DFT-r2SCAN run on intermetallic CaZn2Ga2 (space group I4/mmm) finished: D_calc = 5.48 g/cm3, cohesive energy per atom = 2.51 eV/atom, total DOS at the Fermi energy = 0.33 per eV per atom
DFT-r2SCAN run on CsCu3TiSe4 (cesium copper titanium selenide) (space group P21/m) finished: D_calc = 5.08 g/cm3, energy relative to competing phases = -15 meV per atom, cohesive energy per atom = 3.90 eV/atom
DFT-r2SCAN run on ordered Na0.5Li0.5ZnSb (space group I-42d) finished: D_calc = 5.14 g/cm3, energy relative to competing phases = 35 meV per atom, cohesive energy per atom = 2.18 eV/atom
DFT-r2SCAN run on intermetallic ZrCd (space group P4mm) finished: D_calc = 7.77 g/cm3, cohesive energy per atom = 3.52 eV/atom, total DOS at the Fermi energy = 0.679 per eV per atom